DFT results

We ran HSE06 on Ba6ZrTe3Se5 (Fmm2) and found that its theoretical band gap is 2.31 eV. When Zn2SeTe (Pmmn) is calculated with WC (remark: doubtful: it includes the strain energy of another functional's geometry), the energy of formation is -0.27 eV per atom. When ordered Ge₀.₃Si₀.₇ (Imm2, no. 44) is calculated with r2SCAN, the volume is 20.9 Å³ per atom. When Ge1 Si5 Ta1 Ti2 (C2, no. 5) is calculated with PBEsol, the elastic Debye temperature is 627.2 K. We ran r2SCAN on La1 Mg4 (I4/m, no. 87) and found that its resistivity from phonons at 300 K (in the basal plane) is 46.33 μΩ cm, its resistivity from phonons at 300 K (along c) is 34.57 μΩ cm, its electron-phonon coupling constant λ is 0.347 and its electrons' mean free path at 300 K is 6.526 nm. When W2Ta2S7Se (P3m1) is calculated with r²SCAN+D3(BJ), the lowest optical phonon at the zone centre (negative if imaginary) is 15.11 cm⁻¹. When GaAl3PAs3 (Cm) (on the lattice of GaAl3PSb3) is calculated with PET-OMat-S (machine-learned potential) (remark: without LO-TO splitting), the top optical phonon is 318 cm⁻¹. When Ag1 Mo3 (Immm, no. 71) is calculated with optB88-vdW, the energy of formation is 0.44 eV per atom.